Formula, Space group, Case, Method, Remark, Result
Si(100)-(2×1):H with H–Si–Si–H dimers, -, "C atom (in C9H17N2Zr; bonded to 3 H and N; one of 4 alike) of the adsorbed product of the step Si-H* + ZrCp(NMe2)3 → Si-Zr(C5H5)(NMe2)2* + HNMe2, surface coverage 0.85 nm⁻²", PBEsol ΔSCF on r2SCAN+rVV10 geometries, not checked against measurements; the product may have lower forms, core-level C 1s binding-energy shift (relative to C bonded to 3 H and N in gaseous ZrCp(NMe2)3) -0.28 eV
dissociation of adsorbed SiH₃Cl into adsorbed SiH₂Cl and H on PF₃-precovered Ni/Si-terminated NiSi(111) (2.6 PF₃/nm²), -, A = 1.16 nm², harmonic transition-state theory on r2SCAN+rVV10//rev-vdW-DF2, the same calculation in rev-vdW-DF2 missed its lab check on clean surfaces' barriers, "log10 of the backward rate constant in s⁻¹ (300 °C, per site at unit coverages) -4.8; log10 of the reaction probability per collision from the gas (300 °C, if the layer doesn't block it) -4.0"
2H-aluminum nitride, -, "(Hf_Al–Y_Al) defect complex, charge 0, spin 1/2, about C1 symmetry, nucleus: Al with 4 N at 1.88 to 1.89 Å, 5.31 Å from the atom with the most spin", r2SCAN on HSE06 geometries, -, quadrupole coupling eQVzz/h of ²⁷Al 1.73 MHz; net spin on the atom (in its Voronoi cell) 0.007 electrons
wurtzite GaN, P63mc, "Mn on Ga's site next to a vacancy of Ga, charge -2, spin 3/2, about Cs symmetry, nucleus: Ga with 4 N at 1.92 to 1.96 Å, 3.17 Å from the atom with the most spin, mean of 2 alike", HSE, may be spin-contaminated, quadrupole coupling eQVzz/h of ⁶⁹Ga 15.6 MHz; field-gradient asymmetry η 0.42; net spin on the atom (in its Voronoi cell) 0.014 electrons; net s spin on the atom (in its PAW sphere) 0.008 electrons; net p spin on the atom (in its PAW sphere) 0.013 electrons; net d spin on the atom (in its PAW sphere) -0.004 electrons
gas-phase ion-pair formation e⁻ + P(NMe2) → P⁻ + NMe2⁺ (rearranged) + e⁻, -, -, CCSD(T)//ωB97X-D3(BJ), not checked against measurements; spin-contaminated, thermochemical threshold energy at 0 K 7.82 eV
"Mn-substituted 4H-SiC (P63mc, dopant concentration 7.6×10²⁰ cm⁻³, 1.56% of Si positions)", -, "dopants: neutral and periodic, site: quasi-cubic, neighbors: 4 C, lattice: undoped r2SCAN, site symmetry: 3m, SOC: off", TASK on r2SCAN geometries, not checked against measurements, calculated band gap of the undoped host 2.955 eV
Si–O bond cleavage by HF in the low-k organosilicate cluster model Si(CH₃)(OH)₂-OSiH₃ in aqueous solution, -, "associative pathway, 6 additional explicit waters, etchant concentration 1 mol/L", ωB97M-V/SMD//B3LYP-D4, this method missed its lab check; the change with temperature is unreliable, "Gibbs energy barrier at 80 °C (largest rise from the reactants or any minimum reached first) 74.0 kJ/mol; log10 of the Eyring rate per bond in s⁻¹ (80 °C, 1 mol/L of etchant) 1.9"
monoclinic hafnium dioxide, "P2₁/c, no. 14", "(Si_Hf–v_O) defect complex, O sublattice position coordinated by 3 Hf atoms, mean separation 2.08 Å, total spin magnetization 1 μB (charge state +1), 0 μB (charge state 0), metastable state of the 0 defect", DD-r2SCAN, one charge is never the lowest (negative U), transition level above valence band (+1/0) 5.12 eV; transition level below conduction band (+1/0) 1.46 eV
the first transition state in the aqueous oxidation of the Si-H bond of SiH(SiH3)(OH)-H (a cluster model of silicon) by peracetic acid, -, "3 further explicit waters, etchant at 1 mol/L, multistep oxidation; at this point: Si-O forms and 2 H transfers", ωB97M-V/SMD//B3LYP-D4, -, Si-H Wiberg bond order (bond to the leaving group) 0.89; intrinsic atomic orbital charge on the central Si 0.89 e; intrinsic atomic orbital charge on the leaving H -0.19 e; Si-O Wiberg bond order (forming bond) 0.32
gaseous HOCO, -, name: hydroxyformyl radical, G0W0@ωB97X-D3(BJ)//ωB97X-D3(BJ), not checked against measurements, "binding energy of occupied level 1 (counted from the highest, with levels of like energy grouped) 10.2 eV; binding energy of occupied level 2 (counted from the highest, with levels of like energy grouped) 13.5 eV; binding energy of occupied level 3 (counted from the highest, with levels of like energy grouped) 14.5 eV; binding energy of occupied level 4 (counted from the highest, with levels of like energy grouped) 16.7 eV; binding energy of occupied level 5 (counted from the highest, with levels of like energy grouped) 16.7 eV; binding energy of occupied level 6 (counted from the highest, with levels of like energy grouped) 17.4 eV"
interstitial Rh in amorphous Zn₂SiO₄, -, "charge state q = -1, electron chemical potential at midgap, average over the cells' most stable sites", DD-PBE0 on r2SCAN geometries, not checked against measurements; a learned potential made the glass; the glass settled further in some cells, solution energy (against a free Rh atom) -0.25 eV
3C-silicon carbide, "F-43m, no. 216", "Cu_Si, 3C polytype, charge -2, spin 1/2, about C1 symmetry, nucleus: C with 3 Si at 1.80 to 1.82 Å and 1 Cu at 2.04 Å, 2.04 Å from the atom with the most spin", PBEsol on HSE06 geometries, -, isotropic ¹³C hyperfine coupling a 10.9 MHz; axial ¹³C hyperfine coupling b (A∥ = a + 2b) 8.00 MHz; net spin on the atom (in its Voronoi cell) 0.088 electrons